Q: What does rev-vdW-DF2 give for the reaction SiH(CH3)3* → Si(CH3)3* + H* on Mo(110) precovered with 2.9 (CH3)3CN per nm² (1.75 nm² cell) (remark: this method missed its lab check on clean surfaces' barriers; the clean surface's value is doubtful; the saddle is mainly another motion than the bond's breaking; the clean surface's cell may differ in width)?
A: The transition-state energy relative to that on the clean surface, both referenced to the gas phase is 0.42 eV.

Task: estimate the RPBE//rev-vdW-DF2 result for the reaction Ru(EtCp)(dmpd)* + O* → Ru(cyclo[C(CH2CH3)CCHCHCH])(dmpd)* + OH* on Ru(10-15) precovered with 5.9 O per nm² (1.69 nm² cell, dmpd: 2,4-dimethylpentadienyl) (remark: the barrier may be far too high, as the path may not begin at the reactant's lowest pose; the layer rearranges into a higher form than its reference, and a lower one may exist; the search may have missed a lower arrangement of the layer; the clean surface was searched harder than the layer; the clean surface's cell may differ in width; it binds differently on the clean surface).
Answer: transition-state energy relative to that on the clean surface, both referenced to the gas phase 2.26 eV